Relaxed structures from a DFT study of the reaction Si-C + HBr → Si-Br + H-C of one molecule with one Si-C bond in hydrogenated amorphous silicon carbide (SiC:H) with 42% H (modelled as Si40C44H60)

They can include metastable forms, forms that only their symmetry keeps from distorting, and reference structures, such as a clean host or a free molecule. Many lattices were held, and may come from another functional. Learned potentials proposed many of the starting structures, and made any amorphous part.

A cell of the film with the gas or its products, at a minimum along the reaction's path (1 Br, 44 C, 61 H and 40 Si atoms), relaxed in r2SCAN+rVV10:
146
Lattice="10.943 0.0954 0.0464 0.0958 11.2304 -0.11 0.0471 -0.1086 11.5707" pbc="T T T"
H 4.729 2.104 0.024
Si 9.61 3.148 0.045
H 0.724 7.353 0.037
C 7.874 3.98 0.075
Si 8.373 5.774 0.072
H 7.122 7.896 0.143
H 3.066 1.082 0.19
C 6.853 6.837 0.246
H 5.613 11.02 0.253
Si 4.004 4.348 0.395
H 10.097 9.722 0.401
C 10.879 10.469 0.568
Si 1.591 9.537 0.719
C 1.377 7.691 0.846
Si 3.048 6.879 0.863
H 2.761 3.834 1.047
H 10.574 5.974 1.139
C 4.468 8.063 1.188
C 6.983 1.817 1.493
C 9.551 5.931 1.53
H 10.621 11.021 1.48
H 6.049 1.253 1.616
Si 6.901 3.72 1.689
C 5.317 4.819 1.69
H 0.328 2.874 1.819
C 10.172 2.985 1.83
Si 5.799 6.74 1.758
H 0.896 7.413 1.786
H 2.966 5.939 2.017
H 9.372 6.891 2.016
H 2.913 11.19 1.978
Br 7.843 9.901 2.101
C 2.511 10.194 2.203
H 7.606 1.461 2.324
H 9.822 2.073 2.331
H 4.84 4.515 2.631
Si 3.85 8.986 2.671
Si 9.529 4.507 2.75
H 10.328 8.457 2.831
H 7.645 7.526 3.081
H 1.839 10.316 3.062
C 7.761 4.209 3.327
H 4.677 1.057 3.398
C 6.673 7.144 3.42
H 3.128 7.87 3.388
H 7.838 9.593 3.55
H 9.39 0.109 3.873
H 7.799 3.291 3.943
H 10.457 4.782 3.887
C 10.507 8.138 3.86
H 4.598 5.549 4.033
H 10.299 7.073 3.959
H 0.638 8.179 4.019
C 4.968 9.644 3.965
H 0.214 10.842 4.038
H 2.156 1.424 4.156
H 7.548 0.522 4.447
H 5.295 2.728 4.357
Si 6.983 5.604 4.397
Si 5.105 0.19 4.523
C 10.162 10.984 4.545
Si 6.178 8.465 4.723
C 5.163 5.34 4.952
H 2.648 3.686 5.12
Si 9.672 9.269 5.068
C 6.784 0.626 5.225
H 9.222 5.789 5.24
H 2.899 6.648 5.411
H 2.453 9.02 5.358
H 6.793 1.676 5.524
Si 4.954 3.599 5.501
C 7.79 9.126 5.496
Si 3.862 9.493 5.502
Si 2.503 1.393 5.608
H 9.829 2.266 5.621
C 8.275 5.945 5.777
C 3.836 0.129 5.931
H 0.989 5.777 5.887
C 3.121 3.171 5.987
Si 10.167 0.9 6.111
H 0.277 4.187 6.115
Si 4.201 6.464 6.117
H 1.33 10.831 6.143
C 4.996 8.141 6.269
C 1.055 0.654 6.548
Si 7.42 10.745 6.532
C 0.804 4.997 6.634
Si 8.409 7.709 6.651
H 11.034 8.078 6.843
C 10.102 8.646 6.782
C 6.254 3.661 6.856
Si 7.928 4.559 7.079
H 6.489 2.665 7.241
H 9.993 3.096 7.391
Si 2.403 4.323 7.355
H 0.129 5.397 7.399
C 8.954 0.281 7.478
H 5.3 1.631 7.523
Si 4.524 0.401 7.615
C 3.796 5.564 7.709
C 5.982 10.397 7.834
C 9.11 3.306 8.003
H 1.377 7.116 8.022
Si 5.733 8.497 7.983
H 2.811 9.437 8.07
Si 9.927 9.99 8.143
Si 5.119 4.315 8.216
C 7.463 7.776 8.276
Si 1.379 0.654 8.372
H 0.535 1.771 8.834
H 9.523 3.914 8.816
Si 7.723 5.977 8.835
Si 8.681 1.644 8.863
C 3.227 0.871 8.955
C 0.523 10.438 9.043
C 2.146 3.69 9.116
C 1.682 7.329 9.051
Si 1.887 9.173 9.241
H 1.222 3.159 9.318
Si 3.402 6.58 9.258
Si 3.737 2.712 9.368
Si 8.184 9.161 9.447
C 6.268 4.952 9.518
C 4.845 7.783 9.522
Si 6.559 10.918 9.524
H 2.11 4.593 9.735
H 0.946 6.858 9.708
C 7.029 1.522 9.773
H 9.999 5.368 9.768
C 9.194 6.068 9.998
H 9.619 7.075 9.963
Si 6.533 3.299 10.416
Si 5.566 6.318 10.535
C 9.541 1.461 10.623
Si 3.469 0.054 10.658
Si 10.946 0.268 10.799
H 8.598 8.665 10.784
C 2.738 9.626 10.803
C 5.29 10.574 10.848
H 1.215 1.012 10.991
C 4.769 2.885 10.959
H 10.644 3.973 11.015
C 3.776 5.803 10.978
Si 4.475 8.885 11.032
Si 7.867 1.058 11.426
H 7.928 10.824 11.488

A cell of the film with the gas or its products, at a minimum along the reaction's path (1 Br, 44 C, 61 H and 40 Si atoms), relaxed in r2SCAN+rVV10:
146
Lattice="10.943 0.0954 0.0464 0.0958 11.2304 -0.11 0.0471 -0.1086 11.5707" pbc="T T T"
H 4.739 2.114 0.014
Si 9.602 3.154 0.034
H 0.719 7.366 0.012
C 7.871 3.992 0.066
Si 8.367 5.788 0.07
H 3.067 1.094 0.185
C 6.849 6.849 0.248
H 7.121 7.912 0.186
H 5.638 10.999 0.247
Si 4.005 4.354 0.385
H 10.068 9.759 0.437
C 10.877 10.486 0.569
Si 1.582 9.545 0.709
Si 3.041 6.886 0.849
C 1.37 7.698 0.826
H 2.757 3.84 1.027
H 10.564 6.004 1.146
C 4.46 8.067 1.18
C 6.976 1.816 1.475
C 9.54 5.945 1.531
H 10.636 11.053 1.477
H 6.04 1.253 1.583
Si 6.896 3.716 1.677
C 5.312 4.821 1.685
H 0.323 2.875 1.806
C 10.167 2.99 1.817
Si 5.79 6.744 1.754
H 0.883 7.416 1.76
H 2.954 5.943 2.002
H 9.339 6.902 2.017
H 2.91 11.195 1.964
Br 7.871 9.861 2.201
C 2.506 10.201 2.193
H 7.588 1.424 2.3
H 9.81 2.079 2.316
H 4.832 4.513 2.623
Si 9.523 4.51 2.736
Si 3.838 8.989 2.658
H 10.348 8.433 2.869
H 7.581 7.603 3.07
H 1.835 10.328 3.051
C 7.758 4.204 3.316
H 4.677 1.047 3.384
C 6.65 7.135 3.425
H 3.106 7.878 3.373
H 9.474 11.207 3.779
H 7.8 3.284 3.928
H 10.451 4.778 3.877
C 10.569 8.09 3.881
H 4.6 5.543 4.031
H 10.343 7.029 3.978
H 0.709 8.111 4.014
C 4.938 9.638 3.972
H 0.234 10.845 4.04
H 2.147 1.434 4.153
H 7.897 9.446 4.332
H 7.525 0.486 4.407
H 5.287 2.724 4.354
Si 6.981 5.595 4.381
Si 5.104 0.184 4.511
C 10.191 10.954 4.568
Si 6.105 8.43 4.706
C 5.163 5.337 4.951
H 2.651 3.695 5.118
Si 9.809 9.234 5.104
C 6.786 0.628 5.204
H 9.226 5.766 5.21
H 2.895 6.64 5.4
H 2.426 9.024 5.377
H 6.806 1.685 5.479
Si 4.954 3.596 5.5
C 7.795 9.15 5.462
Si 3.835 9.502 5.506
Si 2.499 1.402 5.604
H 9.818 2.252 5.592
C 8.286 5.936 5.755
C 3.829 0.135 5.924
H 0.99 5.785 5.892
C 3.119 3.176 5.986
Si 10.169 0.9 6.107
H 0.276 4.195 6.11
Si 4.193 6.456 6.114
H 1.333 10.845 6.151
C 4.974 8.142 6.268
Si 7.417 10.785 6.531
C 1.055 0.669 6.55
C 0.803 5.002 6.635
Si 8.432 7.683 6.616
C 10.115 8.618 6.818
C 6.259 3.662 6.85
H 11.029 8.031 6.923
Si 7.934 4.558 7.07
H 6.496 2.668 7.239
H 9.997 3.092 7.369
Si 2.402 4.324 7.355
H 0.128 5.396 7.402
C 8.956 0.281 7.471
H 5.295 1.64 7.503
Si 4.521 0.41 7.606
C 3.794 5.565 7.705
C 5.984 10.407 7.819
C 9.12 3.307 7.986
H 1.405 7.126 8.005
Si 5.729 8.507 7.971
H 2.815 9.451 8.065
Si 5.122 4.32 8.21
C 7.467 7.794 8.223
Si 9.925 9.995 8.159
Si 1.38 0.666 8.375
H 0.535 1.781 8.836
H 9.541 3.917 8.794
Si 7.725 5.989 8.817
Si 8.683 1.652 8.861
C 3.23 0.878 8.952
C 1.692 7.339 9.039
C 0.525 10.446 9.04
C 2.149 3.695 9.116
Si 1.892 9.184 9.237
H 1.226 3.165 9.325
Si 3.409 6.588 9.252
Si 3.741 2.719 9.364
Si 8.176 9.165 9.439
C 6.271 4.968 9.505
C 4.852 7.792 9.512
Si 6.562 10.926 9.52
H 2.117 4.599 9.734
H 0.949 6.862 9.683
C 7.029 1.533 9.756
H 9.988 5.376 9.761
C 9.187 6.081 9.99
H 9.62 7.085 9.96
Si 6.54 3.306 10.405
Si 5.571 6.331 10.532
C 9.537 1.466 10.614
Si 3.475 0.062 10.657
Si 10.943 0.276 10.799
H 8.575 8.649 10.767
C 2.74 9.635 10.798
C 5.293 10.58 10.841
C 4.775 2.894 10.949
H 1.214 1.022 10.98
H 10.637 3.98 11.006
C 3.78 5.811 10.969
Si 4.478 8.894 11.027
Si 7.861 1.042 11.419
H 7.909 10.813 11.468

A cell of the film after the reaction (1 Br, 44 C, 61 H and 40 Si atoms), relaxed in r2SCAN+rVV10:
146
Lattice="10.943 0.0954 0.0464 0.0958 11.2304 -0.11 0.0471 -0.1086 11.5707" pbc="T T T"
H 4.688 2.123 0.012
Si 9.545 3.12 0.033
C 7.82 3.977 0.067
Si 8.343 5.767 0.073
H 7.861 10.894 0.066
H 3.015 1.091 0.199
H 7.102 7.915 0.163
C 6.826 6.854 0.265
H 10.024 9.758 0.308
H 5.566 11.016 0.254
Si 3.952 4.367 0.374
C 10.819 10.489 0.477
Si 1.509 9.532 0.649
C 1.293 7.685 0.725
Si 2.978 6.901 0.816
H 2.695 3.861 1.005
H 10.596 5.752 1.028
C 4.398 8.089 1.143
H 10.562 11.048 1.384
C 6.932 1.803 1.497
C 9.598 5.819 1.479
H 5.98 1.261 1.585
H 0.722 7.382 1.603
Si 6.844 3.722 1.679
C 5.253 4.829 1.677
Si 5.711 6.756 1.74
H 0.246 2.766 1.816
C 10.09 2.898 1.82
H 2.883 5.982 1.989
H 9.556 6.787 1.976
H 2.792 11.164 1.96
C 2.405 10.155 2.162
H 7.527 1.422 2.342
H 9.72 1.982 2.294
H 4.774 4.533 2.619
Si 3.802 9.014 2.634
Si 9.491 4.444 2.734
Br 9.267 8.914 2.785
H 7.406 7.721 3.048
H 1.724 10.255 3.013
C 7.702 4.249 3.298
H 4.596 1.149 3.384
C 6.496 7.219 3.405
H 3.228 7.853 3.397
H 1.267 8.006 3.373
H 9.591 11.183 3.83
H 10.413 4.697 3.882
C 4.871 9.747 3.921
H 7.698 3.356 3.95
H 4.552 5.596 4.029
H 0.269 0.03 4.08
H 0.092 6.886 4.056
H 2.101 1.478 4.153
H 5.255 2.78 4.337
Si 6.931 5.677 4.345
C 0.708 7.77 4.271
H 7.506 0.428 4.413
Si 5.049 0.277 4.496
C 10.403 11.017 4.54
Si 5.973 8.509 4.717
H 8.117 9.479 4.724
Si 10.454 9.167 4.842
C 5.129 5.387 4.94
H 2.612 3.768 5.114
H 1.414 7.51 5.054
C 6.748 0.67 5.173
H 9.177 5.864 5.173
H 2.344 9.232 5.317
H 6.848 1.734 5.394
H 2.836 6.543 5.395
H 9.766 2.244 5.524
Si 4.921 3.649 5.482
Si 3.768 9.601 5.474
Si 2.467 1.478 5.603
C 7.484 9.181 5.563
C 8.228 6.012 5.711
C 3.802 0.221 5.928
H 0.885 5.723 5.885
C 3.09 3.237 5.967
Si 10.151 0.925 6.105
Si 4.133 6.48 6.107
H 0.228 4.132 6.193
H 1.329 10.945 6.18
C 4.818 8.197 6.257
Si 8.313 7.805 6.527
Si 7.3 10.802 6.526
C 1.033 0.769 6.573
C 10.027 8.661 6.617
C 0.745 4.975 6.668
C 6.221 3.696 6.829
H 10.805 7.937 6.898
Si 7.892 4.607 7.031
H 6.47 2.694 7.187
H 9.916 3.074 7.335
C 8.891 0.304 7.422
Si 2.372 4.35 7.358
H 0.081 5.383 7.437
Si 4.47 0.46 7.624
H 5.275 1.675 7.557
C 3.768 5.581 7.703
C 5.899 10.438 7.837
H 1.445 7.179 7.898
Si 5.657 8.532 7.946
C 9.052 3.318 7.96
H 2.797 9.498 8.027
Si 9.876 10.012 8.035
Si 5.093 4.336 8.202
C 7.409 7.803 8.198
Si 1.34 0.719 8.384
Si 8.619 1.654 8.84
H 9.503 3.923 8.756
Si 7.69 6.014 8.795
H 0.474 1.805 8.878
C 3.179 0.914 8.963
C 1.669 7.369 8.954
C 0.475 10.456 8.959
C 2.115 3.719 9.117
Si 3.376 6.604 9.234
Si 1.854 9.213 9.176
H 1.192 3.187 9.317
Si 3.703 2.745 9.365
Si 8.151 9.174 9.369
C 6.244 4.974 9.5
H 0.884 6.883 9.538
C 4.816 7.803 9.503
Si 6.5 10.934 9.515
H 2.072 4.626 9.729
H 9.942 5.37 9.75
C 6.98 1.516 9.78
C 9.143 6.078 9.986
H 9.587 7.078 9.98
Si 6.496 3.311 10.406
Si 5.544 6.341 10.523
C 9.476 1.448 10.589
Si 3.421 0.078 10.653
Si 10.894 0.278 10.722
H 8.585 8.662 10.692
C 2.684 9.65 10.755
C 5.241 10.587 10.845
H 1.17 1.013 10.92
C 4.732 2.906 10.949
H 10.591 3.93 11.004
C 3.743 5.824 10.954
Si 4.418 8.904 10.999
Si 7.823 1.009 11.44
H 0.757 7.256 11.427

A cell of the film with the gas or its products, at a minimum along the reaction's path (1 Br, 44 C, 61 H and 40 Si atoms), relaxed in r2SCAN+rVV10:
146
Lattice="11.5108 0.0147 0.3365 0.017 11.3964 0.351 0.337 0.3487 11.2962" pbc="T T T"
C 2.833 0.795 0.302
H 0.648 6.477 0.282
H 7.373 1.23 0.374
Si 1.063 1.467 0.456
H 10.157 3.818 0.457
H 6.608 8.032 0.55
H 8.911 6.188 0.619
C 4.334 3.633 0.7
C 7.981 0.487 0.939
C 11.098 0.328 1.026
Si 10.321 8.078 0.981
H 3.457 4.172 1.073
H 5.313 10.162 1.117
Si 9.554 1.481 1.252
H 6.923 5.362 1.414
C 9.412 6.57 1.519
H 4.946 3.329 1.555
Si 1.645 8.937 1.713
H 10.163 5.812 1.789
C 0.995 2.534 2.006
H 1.725 3.355 2.036
C 5.215 10.521 2.149
H 1.872 5.724 2.202
Si 6.69 0.165 2.308
H 4.669 6.701 2.264
Si 3.536 11.444 2.271
H 6.675 8.476 2.392
H 6.179 1.558 2.516
H 11.517 3.005 2.472
H 7.732 4.276 2.527
C 7.142 5.203 2.479
C 11.198 8.917 2.453
H 9.586 1.991 2.654
Si 2.277 7.065 2.707
H 8.264 9.011 2.793
Si 8.261 6.655 2.947
C 2.727 9.882 2.94
Si 10.985 10.694 2.89
H 6.194 5.021 2.977
H 3.727 2.281 3.092
C 4.145 7.213 3.087
C 7.457 8.339 3.146
Si 4.394 9.122 3.214
C 3.309 1.286 3.286
H 9.605 10.864 3.395
Si 1.462 1.486 3.556
H 11.364 4.963 3.824
C 0.609 11.182 4.035
H 3.799 0.903 4.189
C 1.204 7.736 4.196
Si 10.848 8.102 4.222
H 4.11 4.828 4.29
H 1.86 5.082 4.298
C 7.255 11.029 4.385
C 9.362 6.665 4.467
Si 1.775 9.702 4.509
H 8.288 11.348 4.532
H 6.621 0.25 4.706
H 0.586 3.435 4.654
Si 4.493 6.226 4.679
Si 6.901 9.218 4.74
H 8.501 3.723 4.783
H 6.465 4.885 4.874
Si 10.425 5.251 4.949
H 9.968 2.771 5.024
C 5.052 9.24 4.953
H 9.757 0.437 5.105
C 1.195 2.627 5.069
H 2.187 3.084 5.208
Si 1.573 6.216 5.203
C 9.452 3.686 5.333
C 6.264 5.854 5.337
H 4.805 8.267 5.406
H 4.475 0.302 5.776
Si 7.963 6.612 5.811
C 10.573 9.174 5.794
Si 10.987 11.052 5.782
Br 5.263 2.802 6.063
C 3.175 6.614 6.07
C 7.551 8.344 6.298
H 5.961 5.557 6.353
C 11.46 5.932 6.411
C 2.491 9.813 6.412
Si 4.371 10.247 6.358
H 8.228 11.486 6.55
Si 0.57 2.151 6.791
H 3.415 5.869 6.845
Si 9.059 9.163 6.921
Si 11.376 7.79 7.005
Si 2.301 8.041 7.025
C 11.527 0.363 7.08
H 5.825 1.876 7.051
Si 9.151 3.792 7.165
C 8.401 5.544 7.385
H 5.372 7.151 7.533
C 8.456 10.913 7.453
Si 0.253 4.926 7.618
H 8.124 2.832 7.665
H 1.707 4.612 7.703
H 7.388 5.249 7.719
Si 6.367 8.226 7.75
H 3.779 0.443 7.924
C 5.476 9.862 7.883
Si 1.52 10.803 7.871
H 6.389 1.037 8.031
C 10.783 3.358 8.026
C 9.987 8.08 8.246
Si 9.966 11.407 8.436
C 2.838 0.355 8.485
Si 6.882 11 8.461
Si 2.149 2.107 8.6
H 4.27 3.525 8.593
Si 8.854 6.717 8.782
C 2.711 7.796 8.832
H 4.836 9.833 8.776
H 2.56 6.723 9.025
H 3.778 7.983 9.002
H 11.513 5.79 9.144
C 3.469 3.257 9.292
C 7.308 7.648 9.303
C 0.639 10.066 9.42
Si 10.406 9.435 9.454
H 2.96 4.189 9.578
C 9.907 0.887 9.693
Si 10.656 2.613 9.784
H 6.619 6.926 9.776
C 0.883 2.026 9.938
H 9.338 5.939 9.958
Si 1.684 8.708 10.108
C 7.226 10.641 10.235
H 5.547 1.911 10.501
H 11.477 7 10.501
H 4.781 10.998 10.462
Si 3.339 11.212 10.611
Si 7.7 8.883 10.667
H 6.363 11.009 10.79
Si 11.574 11.706 10.79
Si 4.243 2.545 10.874
C 0.499 7.568 10.929
C 9.492 9.402 11.119
Si 8.779 11.222 11.074
H 8.874 3.672 11.235
C 9.912 3.33 11.348
C 2.753 9.576 11.321
H 5.263 4.691 11.403
H 3.687 9.008 11.496

A cell of the film with the gas or its products, at a minimum along the reaction's path (1 Br, 44 C, 61 H and 40 Si atoms), relaxed in r2SCAN+rVV10:
146
Lattice="11.5108 0.0147 0.3365 0.017 11.3964 0.351 0.337 0.3487 11.2962" pbc="T T T"
H 2.616 4.485 0.237
C 2.885 0.83 0.264
H 7.395 1.19 0.324
Si 1.115 1.475 0.351
H 5.446 4.038 0.542
H 8.961 6.144 0.549
H 6.626 8.035 0.471
C 11.165 0.32 0.892
C 8.029 0.451 0.865
Si 10.361 8.046 0.889
Si 9.605 1.454 1.146
C 4.927 3.266 1.124
H 5.351 10.157 1.058
H 6.964 5.323 1.372
C 9.465 6.535 1.443
H 5.683 2.685 1.648
Si 1.695 8.917 1.619
H 10.224 5.783 1.71
C 1.025 2.52 1.913
H 4.316 3.794 1.866
H 1.775 3.323 1.967
H 1.911 5.696 2.126
C 5.26 10.506 2.095
H 4.705 6.666 2.207
Si 3.574 11.428 2.226
Si 6.781 0.079 2.271
H 6.638 8.327 2.331
H 11.561 3.016 2.384
H 7.815 4.218 2.43
C 7.218 5.141 2.425
C 11.237 8.89 2.355
H 9.661 1.963 2.547
H 6.339 1.452 2.619
Si 2.314 7.04 2.626
H 8.209 8.95 2.676
Si 11.035 10.671 2.76
H 6.287 4.943 2.946
Si 8.313 6.598 2.875
C 2.766 9.852 2.86
C 4.18 7.176 3.031
H 3.763 2.226 3.136
C 7.446 8.247 3.065
Si 4.43 9.093 3.147
H 9.647 10.874 3.224
C 3.314 1.236 3.267
Si 1.46 1.449 3.462
H 11.383 4.929 3.747
C 0.621 11.14 3.932
C 1.226 7.702 4.107
Si 10.871 8.067 4.131
H 3.744 0.812 4.182
H 4.092 4.776 4.221
H 1.876 5.048 4.222
C 7.355 10.896 4.322
C 9.381 6.62 4.401
Si 1.8 9.671 4.417
H 8.407 11.147 4.449
H 0.556 3.404 4.519
Si 4.5 6.159 4.621
H 6.774 0.153 4.654
H 8.509 3.727 4.671
Si 6.916 9.121 4.672
H 9.944 2.739 4.93
H 6.436 4.742 4.865
Si 10.446 5.215 4.874
C 5.071 9.217 4.887
H 9.764 0.396 4.987
C 1.143 2.59 4.953
H 2.131 3.038 5.145
Si 1.591 6.182 5.127
C 9.445 3.663 5.241
C 6.258 5.729 5.309
H 4.774 8.258 5.341
H 4.549 0.313 5.746
C 10.575 9.123 5.697
Si 10.98 10.989 5.665
Si 7.966 6.533 5.752
C 3.185 6.589 5.995
C 7.555 8.264 6.23
H 5.944 5.474 6.335
C 11.481 5.895 6.335
C 2.519 9.797 6.315
Si 4.409 10.242 6.292
H 8.262 11.439 6.465
Si 0.471 2.08 6.631
H 3.407 5.848 6.779
Si 9.062 9.108 6.834
Si 11.39 7.758 6.92
Si 2.326 8.021 6.939
C 11.512 0.282 6.961
Si 9.117 3.742 7.072
C 8.411 5.497 7.337
C 8.468 10.857 7.366
H 8.075 2.778 7.526
H 5.381 7.104 7.479
Br 3.908 3.261 7.563
H 7.398 5.218 7.686
Si 6.372 8.187 7.686
H 3.799 0.382 7.823
H 1.633 4.649 7.809
C 5.492 9.824 7.813
Si 1.528 10.752 7.761
H 6.389 1.017 7.877
C 10.754 3.301 7.908
Si 11.703 4.91 7.895
C 10.004 8.044 8.166
Si 2.095 2.003 8.297
Si 9.971 11.352 8.345
C 2.861 0.313 8.385
Si 6.882 11.011 8.366
Si 8.866 6.688 8.722
C 2.745 7.786 8.746
H 4.852 9.798 8.707
H 2.58 6.716 8.946
H 3.817 7.955 8.901
H 11.29 5.729 9.06
C 7.321 7.627 9.233
C 0.665 10.038 9.322
Si 10.427 9.396 9.376
C 9.969 0.857 9.599
Si 10.696 2.591 9.674
H 6.643 6.906 9.72
C 0.986 2.06 9.796
H 9.311 5.93 9.922
H 2.365 4.208 9.989
Si 1.741 8.712 10.025
H 5.181 2.337 10.062
H 3.964 4.941 10.09
C 7.266 10.635 10.143
H 11.566 6.991 10.39
H 4.834 11.08 10.363
Si 3.393 11.274 10.539
C 3.246 4.303 10.62
Si 7.72 8.874 10.584
H 6.42 11.013 10.718
Si 11.642 11.682 10.665
C 0.557 7.56 10.841
C 9.521 9.37 11.041
Si 8.825 11.196 10.985
Si 4.228 2.761 11.125
H 8.916 3.636 11.119
C 9.957 3.302 11.241
C 2.802 9.615 11.232
H 3.744 9.056 11.404
H 1.043 6.815 11.487
H 10.529 4.144 11.648

A cell of the film after the reaction (1 Br, 44 C, 61 H and 40 Si atoms), relaxed in r2SCAN+rVV10:
146
Lattice="11.5108 0.0147 0.3365 0.017 11.3964 0.351 0.337 0.3487 11.2962" pbc="T T T"
H 2.521 4.459 0.232
C 2.886 0.834 0.263
H 7.398 1.186 0.316
Si 1.115 1.473 0.35
H 8.969 6.141 0.545
H 6.632 8.028 0.468
H 5.382 4.084 0.647
C 11.165 0.317 0.89
C 8.031 0.447 0.859
Si 10.367 8.043 0.885
Si 9.605 1.451 1.142
H 5.35 10.157 1.053
C 4.849 3.298 1.196
H 6.977 5.33 1.358
C 9.471 6.533 1.439
Si 1.7 8.914 1.615
H 5.589 2.72 1.744
H 10.23 5.782 1.71
C 1.024 2.516 1.915
H 4.2 3.808 1.916
H 1.771 3.321 1.971
H 1.916 5.694 2.122
C 5.261 10.505 2.09
H 4.711 6.665 2.204
Si 3.574 11.426 2.223
Si 6.781 0.081 2.264
H 6.651 8.342 2.325
H 11.559 3.008 2.389
H 7.796 4.222 2.438
C 7.212 5.153 2.416
C 11.241 8.888 2.351
H 9.659 1.96 2.543
H 6.342 1.458 2.598
Si 2.319 7.037 2.622
H 8.224 8.956 2.677
Si 11.036 10.668 2.757
H 6.271 4.973 2.926
Si 8.316 6.602 2.868
C 2.768 9.849 2.856
C 4.185 7.174 3.028
C 7.456 8.255 3.061
Si 4.433 9.092 3.143
H 3.773 2.208 3.172
H 9.648 10.87 3.223
C 3.313 1.221 3.274
Si 1.461 1.444 3.462
H 11.387 4.927 3.742
C 0.623 11.136 3.929
C 1.23 7.7 4.103
Si 10.875 8.065 4.127
H 3.727 0.774 4.185
H 4.094 4.773 4.223
H 1.88 5.047 4.217
C 7.352 10.904 4.318
C 9.383 6.618 4.395
Si 1.803 9.668 4.414
H 8.401 11.165 4.448
H 0.566 3.404 4.52
H 6.765 0.159 4.647
Si 4.504 6.157 4.619
H 8.514 3.722 4.667
Si 6.922 9.127 4.668
H 9.95 2.737 4.926
H 6.443 4.742 4.852
Si 10.449 5.213 4.868
C 5.076 9.218 4.883
H 9.766 0.39 4.986
C 1.15 2.587 4.952
H 2.14 3.031 5.143
Si 1.595 6.18 5.123
C 9.451 3.66 5.236
C 6.264 5.726 5.302
H 4.782 8.257 5.337
H 4.554 0.311 5.749
Si 7.97 6.532 5.747
C 10.577 9.12 5.694
Si 10.983 10.986 5.663
C 3.189 6.587 5.993
C 7.558 8.264 6.225
H 5.951 5.464 6.327
C 11.484 5.894 6.33
C 2.523 9.795 6.313
Si 4.413 10.239 6.29
H 8.263 11.437 6.463
Si 0.475 2.079 6.63
H 3.411 5.846 6.777
Si 9.066 9.105 6.831
Si 11.394 7.755 6.916
Si 2.33 8.019 6.936
C 11.515 0.281 6.958
Si 9.121 3.74 7.067
C 8.415 5.496 7.331
C 8.471 10.854 7.363
H 8.077 2.777 7.52
H 5.387 7.1 7.473
Br 3.916 3.263 7.582
H 7.403 5.216 7.681
Si 6.376 8.183 7.681
H 3.802 0.384 7.82
H 1.638 4.642 7.797
C 5.495 9.82 7.811
Si 1.532 10.751 7.758
H 6.392 1.013 7.878
C 10.757 3.299 7.905
Si 11.708 4.907 7.888
C 10.009 8.041 8.163
Si 2.097 2.002 8.298
Si 9.975 11.35 8.341
C 2.865 0.313 8.382
Si 6.886 11.007 8.364
Si 8.87 6.686 8.718
C 2.749 7.783 8.743
H 4.856 9.792 8.705
H 2.58 6.714 8.942
H 3.822 7.948 8.897
H 11.302 5.728 9.054
C 7.325 7.623 9.229
C 0.669 10.036 9.319
Si 10.431 9.394 9.373
C 9.972 0.855 9.595
Si 10.697 2.59 9.672
H 6.646 6.902 9.715
C 0.987 2.06 9.796
H 2.391 4.211 9.932
H 9.315 5.927 9.918
Si 1.748 8.713 10.021
H 5.214 2.379 10.122
C 7.27 10.629 10.141
H 3.958 4.982 10.158
H 11.574 6.991 10.386
H 4.84 11.092 10.36
Si 3.398 11.279 10.536
C 3.225 4.31 10.623
Si 7.725 8.869 10.581
H 6.425 11.007 10.717
Si 11.644 11.68 10.662
C 0.564 7.559 10.837
C 9.526 9.367 11.038
Si 8.829 11.192 10.982
H 8.914 3.631 11.116
Si 4.217 2.782 11.154
C 9.955 3.299 11.238
C 2.808 9.618 11.228
H 3.75 9.059 11.4
H 1.05 6.814 11.483
H 10.526 4.143 11.646
